First-principles data

RPBE//rev-vdW-DF2 run on ligand dissociation Co(CH₃NC(CH₃)NCH₂)* → Co* + CH₃NC(CH₃)NCH₂* on the mixed Al/Co-terminated (110) face of CoAl (remark: the program warned about an electronic state) finished: ETS − EIS, with the adsorbed reactant as initial state = 0.91 eV
PBEsol ΔSCF on r2SCAN geometries run on 4H-SiC, Fᵢ defect, 4H polytype, charge -1, atom: C with 4 Si at 1.84 to 1.94 Å and 1 F at 2.29 Å, 2.3 Å from the defect (remark: such values missed their lab check) finished: C 1s XPS chemical shift vs. the equivalent site in the defect-free crystal = -0.78 eV, C 1s core-level shift with respect to the site-averaged pristine bulk value = -0.75 eV
r²SCAN run on amorphous In-Ga-Zn oxide (In:Ga:Zn = 3:2:1), O atom (bonded to 3 In and 1 Zn; 3.30 Å from the defect) at an O vacancy (charge 0; the missing O was bonded to 2 In and 2 Ga; nearest metals In at 1.9 Å, Ga at 2.2 Å, In at 2.3 Å, Ga at 2.4 Å and In at 2.9 Å) (remark: such values missed their lab check; a learned potential made the glass) finished: ¹⁷O quadrupole coupling constant (C_Q) = -2.40 MHz, asymmetry ηQ of the quadrupole coupling tensor = 0.15
r²SCAN run on single F-for-O substitution in an amorphous InGaZnO₄ model obtained by cooling at 270 K ps⁻¹, charge +1, as a fluoride ion, with F bonded to Ga at 1.90 Å, Zn at 2.29 Å, In at 2.30 Å, In at 2.36 Å (remark: a learned potential made the glass) finished: highest harmonic wavenumber of the defect with the host atoms frozen = 412 1/cm, Bader charge q_Bader of that F = -0.79 e